At the harmonic transition-state theory on RPBE//rev-vdW-DF2 level, the elementary step SiH₂N(C(CH₃)(NCH₃))(CH₃)* → SiH₂* + Me-amd* on the (111) surface of nickel (Me-amd: N,N'-dimethylacetamidinate) shows a log10 of the forward rate constant in s⁻¹ (200 °C) of 10.0, a log10 of the forward rate constant in s⁻¹ (300 °C) of 10.5, a log10 of the forward rate constant in s⁻¹ (400 °C) of 10.9 and a log10 of the backward rate constant in s⁻¹ (300 °C, per site at unit coverages) of 9.6.